DFT results

rhombohedral V2Si2B3O11 [R32]
functional: GGA-PBE
volume: 9.8 Å³ per atom

hexagonal Hg3Pt2Cs [P6/mmm]
functional: r2SCAN+rVV10
volume: 25.0 Å³ per atom

CsPbTaO4 [Cm]
functional: r²SCAN
volume: 18.1 Å³ per atom

trigonal In2Ca4Te5 [P-3m1]
functional: r²SCAN
volume: 32.7 Å³ per atom

trigonal NiMgI2 [P3m1]
functional: r2SCAN+rVV10
volume: 26.3 Å³ per atom

LiVMoO6 [Ama2]
functional: GGA-PBE
volume: 30.7 Å³ per atom

LiSnMoF6 [Cm]
functional: r²SCAN
volume: 14.8 Å³ per atom

cubic RbRuC3N3 [Fm-3m]
functional: r2SCAN+rVV10
volume: 17.3 Å³ per atom